First-principles data

Calculations on the reaction Mo(CO)6 → Mo(CO)5* + CO at a full inhibitor layer of 1,2,4-triazole (bound by triazole + NH2* → C2H2N3* + NH3; 3.4 per nm²), less one molecule per cell, on amorphous Si3N4 with 4.3 NH2 and 4.3 NH per nm² (1.16 nm² cell) with r2SCAN+rVV10 (remark: one patch of a glass that a learned potential made; the slab has a lower form) yield a Bader charge of the reacting N atom at the transition state of -1.59 e, a Bader charge of the reacting Mo atom at the transition state of 1.42 e and a Bader charge of the reacting C atom at the transition state of 1.12 e.